First-principles data

With PBE, we obtain for a N-for-O substitution (N_O) (6-fold site) in hexagonal Na₆MgO₄ [P6₃mc] (1 of 16 replaced) a net spin moment of the cell of 1 μB and a largest spin moment on one atom of 0.619 μB.
With PBE, we obtain for a neutral Sb monovacancy (V_Sb) in trigonal AlSb [P3m1] (+1% biaxial (0001) strain, 36-atom supercell, Al-rich conditions) a formation energy of 3.17 eV.
With PET-MAD-S 1.6+D3(BJ) (machine-learned potential), we obtain for the (100) surface of GaAl4As5 [I-4] (18.0 Å film) a surface energy of 1.59 J/m2.
With PBEsol, we obtain for tetragonal Fe₂B [I4/mcm] a net magnetic moment of 1.09 μB/atom. Measurements on Fe2B (I4/mcm) find a saturation moment per atom of 1.27 μB (CuAl2 type).
With PBEsol, we obtain for the (112̄0) surface of trigonal MgHgSeTe [P3m1] (slab thickness = 4.4 Å) a calculated band gap of 2.06 eV.
With PET-MAD-S 1.6 (machine-learned potential), we obtain for monoclinic SnSi₅GeC₅ [Pm] a shear modulus (Hill average) of 124.8 GPa, a Young's modulus (Hill average) of 300.1 GPa, a highest zone-centre vibration of the computed cell of 820.5 cm⁻¹ and an energy of mixing from SnSi5Ge6 and SnSi5C6 in the Pm structure of 251.1 meV/atom.
With PBE, we obtain for trigonal Al₄PAs₂Sb [P3m1] a formation energy of -0.39 eV/atom.
With PBE, we obtain for rhombohedral Cd₃HgTe₄ [R3m] a lattice constant a of 4.697 Å and a lattice constant c of 45.94 Å.